[DFT (r2SCAN)] ThFe2GeC (Cmcm): states at Fermi level = 0.109 per eV per atom
[DFT (r2SCAN)] monoclinic SrTa2H6 (strontium tantalum hydride) (Cc, no. 9): states at Fermi level = 0.296 per eV per atom
[DFT (r2SCAN)] tetragonal BaTiAs2 (barium titanium arsenide) (P4/nmm, no. 129): states at Fermi level = 0.06 per eV per atom
[r2SCAN+U] triclinic DyNiPtO4 (dysprosium nickel platinum oxide) (P-1, no. 2): states at Fermi level = 0.06 per eV per atom
[r2SCAN+rVV10] monoclinic Mg3VN2Se2 (Pc, no. 7): states at Fermi level = 0.05 per eV per atom